Computed values

FeMnZr [Amm2, No. 38] | r2SCAN | bulk modulus: 107 GPa
BiNiZr3 [P21/m, No. 11] | r2SCAN | calculated band gap with spin-orbit coupling: 0.00 eV
BeC4K2O8 [Pnma, No. 62] | r2SCAN | mean electron mass: 19.00 electron masses
Br6K4V [R-3c, No. 167] | r2SCAN+U+rVV10 | net moment: 0.0 μB per atom